crystal  system  theory  remark  result
polar orthorhombic (Pca21) HfO2 with La on 3.12% of the cation sites and Nb on 3.12% of the cation sites  stress-free, one quasi-random Hf30LaNbO64 cell, uniform polarization reversal with oxygen crossing the cation planes, through Pbcm  HSE06 on r²SCAN+rVV10 geometries  -  calculated bandgap energy (at the transition state) 4.8 eV
monoclinic P21/c phase of ZrO2 with 6.25% of its cations replaced by Sr, one adjacent cation plane after another along the c axis of the polar phase, and 3.12% of its O atoms removed for charge neutrality  no applied stress or strain, modeled with a Zr30Sr2O62 cell  HSE06 on r²SCAN+rVV10 geometries  not checked against measurements  calculated bandgap energy (counting any defect levels) 5.2 eV
Ba-substituted m-phase Hf0.5Zr0.5O2 (P21/c) with a Ba cation fraction of 3.12% and a compensating O-vacancy fraction of 1.56%  Zr16Hf15BaO63 SQS supercell, one configuration, matched to the polar phase's (001) plane at +3% biaxial strain, own lowest-energy orientation  DFT-r2SCAN  not checked against measurements  calculated bandgap energy (counting any defect levels) 4.3 eV
La-Ta co-doped m-Hf0.5Zr0.5O2 (P21/c), 6.25 cat% La and 6.25 cat% Ta  zero external stress, random alloy modelled by one Hf14Zr14La2Ta2O64 SQS  DFT-HSE06  not checked against measurements  calculated bandgap energy (counting any defect levels) 5.2 eV
La-substituted m-phase Hf0.5Zr0.5O2 (P21/c) with a La cation fraction of 6.25% and a compensating O-vacancy fraction of 1.56%  Hf15Zr15La2O63 SQS supercell, one configuration, matched to the polar phase's (111) plane at +2% biaxial strain, own lowest-energy orientation  r²SCAN+rVV10  not checked against measurements  calculated bandgap energy (counting any defect levels) 4.0 eV
a (110) superlattice of rutile TiO2 and ZrO2  1 and 3 cation planes in turn, stress-free, space group Pm  DD-PBE0 on r²SCAN+rVV10 geometries  not checked against measurements  calculated bandgap energy 4.4 eV
rutile (100) TiO2/HfO2 SL  bilayer period of 3 + 3 cation planes, mechanically free, symmetry P2  DD-PBE0 on r²SCAN+rVV10 geometries  not checked against measurements  calculated bandgap energy 3.8 eV
tetragonal Y:ZrO2 (space group P42/nmc) with 6.25% Y on the cation sublattice, 1.56% compensating vacancies on the O sublattice and sequential dopant filling of adjacent cation layers perpendicular to the polar phase's c axis  no applied stress or strain, modeled with a Zr30Y2O63 cell  DFT-HSE06  not checked against measurements  calculated bandgap energy (counting any defect levels) 5.6 eV
HfO2 (polar orthorhombic, No. 29) doped with In and Nb on 6.25% and 6.25% of the cation sites respectively  zero external stress, random alloy modelled by one Hf28In2Nb2O64 SQS  DFT (LDA)  not checked against measurements  calculated bandgap energy (counting any defect levels) 3.1 eV
layered hexagonal (held flat) AlN with Sc on 8.33% of the cation sites  stress-free, one quasi-random Al44Sc4N48 cell  HSE06 on r²SCAN+rVV10 geometries  this method missed its lab check  calculated bandgap energy (counting any defect levels) 4.2 eV
Sc-doped zinc-blende AlN (58.3% of cations replaced)  zero external stress, random alloy modelled by one Sc28Al20N48 SQS  r²SCAN+rVV10  the same calculation in HSE06 missed its lab check  calculated bandgap energy (counting any defect levels) 3.0 eV
180-degree domain wall lying in (110) in ferroelectric Pca21 Hf0.5Zr0.5O2  a twin that exchanges a and b, by the operation (b,-a,-c), cations ordered in planes that alternate along c  HSE06 on r²SCAN+rVV10 geometries  not checked against measurements  calculated bandgap energy (of a single domain, on the supercell's k-mesh) 5.6 eV; calculated bandgap energy (with the walls, on the supercell's k-mesh) 5.4 eV; VBM energy measured from the VBM of a single domain 0.08 eV; conduction-band edge shift relative to a single domain -0.17 eV
Pca2₁ HfO2 with 3.12% Sr on cation sites, compensated by vacancies on 1.56% of O sites  (111) film, biaxial strain ε = -1%, one quasi-random cation arrangement in a Hf31SrO63 cell  HSE06 on r²SCAN+rVV10 geometries  not checked against measurements  calculated bandgap energy (counting any defect levels) 5.3 eV
wurtzite AlN  (0001) film at -1% biaxial strain, uniform polarization reversal through the layered hexagonal structure  HSE06 on r²SCAN+rVV10 geometries  -  calculated bandgap energy (at the transition state) 5.1 eV
Ca-Si co-doped wurtzite AlN with 12.5% Ca and 12.5% Si on the cation sites  zero external stress, random alloy modelled by one Al36Ca6Si6N48 SQS  DFT-PBEsol  the same calculation in HSE06 missed its lab check  calculated bandgap energy (counting any defect levels) 2.4 eV
polar orthorhombic (Pca21) HfO2  clamped to the polar phase's (101) plane at +2% biaxial strain, in its own lowest orientation  DFT-r2SCAN  not checked against measurements  calculated bandgap energy 4.9 eV
tetragonal (P42/nmc) ZrO2 with Ga on 3.12% of the cation sites, Sc on 3.12% of the cation sites and compensating vacancies on 1.56% of the O sites  stress-free, one quasi-random Zr30GaScO63 cell  DFT-HSE06  not checked against measurements  calculated bandgap energy (counting any defect levels) 5.7 eV
tetragonal (P42/nmc) Hf0.5Zr0.5O2 doped with 37.5 at.% Ce (cation basis)  zero external stress, random alloy modelled by one Ce12Hf10Zr10O64 SQS  DFT (LDA)  not checked against measurements  calculated bandgap energy (counting any defect levels) 2.1 eV
rutile TiO2 codoped with 1 Al_Ti and 1 F_O per 8 f.u.  lowest-energy arrangement identified, zero stress, space group Cm (No. 8)  DFT-PBEsol  not checked against measurements  calculated bandgap energy 2.1 eV
Ca-doped rocksalt ZnO with 33.3% of the cation sites substituted  zero external stress, random alloy modelled by one Zn32Ca16O48 SQS  HSE06 on r²SCAN+rVV10 geometries  this method missed its lab check  calculated bandgap energy (counting any defect levels) 3.5 eV
Sc-doped zinc-blende GaN (16.7% of cations replaced)  zero external stress, random alloy modelled by one Ga40Sc8N48 SQS  HSE06 on r²SCAN+rVV10 geometries  this method missed its lab check  calculated bandgap energy (counting any defect levels) 3.5 eV
tetragonal (P42/nmc) Hf0.5Zr0.5O2 doped with 12.5 at.% Ti (cation basis)  zero external stress, random alloy modelled by one Hf14Zr14Ti4O64 SQS  HSE06 on r²SCAN+rVV10 geometries  not checked against measurements; the tetragonal cell is distorted, and is tetragonal only on average  calculated bandgap energy (counting any defect levels) 4.9 eV
niobium and nitrogen co-doped monoclinic Hf0.5Zr0.5O2 (P21/c) with cation-site and anion-site dopant fractions of 12.5% and 6.25% respectively  zero external stress, random alloy modelled by one Hf14Zr14Nb4O60N4 SQS  HSE06 on r²SCAN+rVV10 geometries  not checked against measurements  calculated bandgap energy (counting any defect levels) 4.1 eV
B-Lu co-doped wurtzite AlN with 8.33% B and 8.33% Lu on the cation sites  zero external stress, random alloy modelled by one Al40B4Lu4N48 SQS  DFT (LDA)  the same calculation in HSE06 missed its lab check  calculated bandgap energy (counting any defect levels) 3.7 eV
wurtzite Al0.67Sc0.33N alloyed with B at 8.33% of the cation sites  (0001) epitaxial film, -1% biaxial strain, alloy modeled by one Al28Sc16B4N48 SQS, polarization reversal of 48 formula units along the lowest path found without constraints  HSE06 on r²SCAN+rVV10 geometries  -  calculated bandgap energy (at the transition state) 3.8 eV
w-Al0.67Sc0.33N with Mg at 12.5% of the metal sites and charge-balancing vacancies at 4.17% of the N sites  zero external stress, single Al26Sc16Mg6N46 SQS cell, lowest-lying free (unconstrained) switching path found, 48-f.u. cell  HSE06 on r²SCAN+rVV10 geometries  -  calculated bandgap energy (at the transition state) 1.7 eV
rutile-structured TiO2 with Ti-site co-substitution of 1 Zn and 2 Ta per 8-f.u. supercell  lowest-energy configuration found, zero stress, space group Imm2  DD-PBE0 on r²SCAN+rVV10 geometries  not checked against measurements  calculated bandgap energy 3.4 eV
wurtzite AlN with Ca on 16.7% of the cation sites and Hf on 16.7% of the cation sites  (0001) film at +3% biaxial strain, one quasi-random Al32Ca8Hf8N48 cell  r²SCAN+rVV10  the same calculation in HSE06 missed its lab check  calculated bandgap energy (counting any defect levels) 2.0 eV
Pca2_1 Hf0.5Zr0.5O2:(La,Y) with 6.25% La and 6.25% Y on the cation sublattice and 3.12% charge-compensating V_O on the O sublattice  zero external stress, random alloy modelled by one Hf14Zr14La2Y2O62 SQS  HSE06 on r²SCAN+rVV10 geometries  not checked against measurements  calculated bandgap energy (counting any defect levels) 5.4 eV
Y-substituted m-phase Hf0.5Zr0.5O2 (P21/c) with an Y cation fraction of 12.5% and a compensating O-vacancy fraction of 3.12%  Hf14Zr14Y4O62 SQS supercell, one configuration, matched to the polar phase's (001) plane at -2% biaxial strain, own lowest-energy orientation  HSE06 on r²SCAN+rVV10 geometries  not checked against measurements  calculated bandgap energy (counting any defect levels) 5.2 eV
rock-salt phase of AlN containing 8.33 at.% Mg (cation basis) and 8.33 at.% O (anion basis)  zero external stress, random alloy modelled by one Al44Mg4N44O4 SQS  HSE06 on r²SCAN+rVV10 geometries  this method missed its lab check  calculated bandgap energy (counting any defect levels) 6.0 eV
rutile cell of 8 TiO2 formula units in which silicon replaces 1 of the titanium atoms  biaxially strained (110) film, ε = -2%, space group C2/m  r²SCAN+rVV10  not checked against measurements; for one orientation of the dopants  calculated bandgap energy 2.3 eV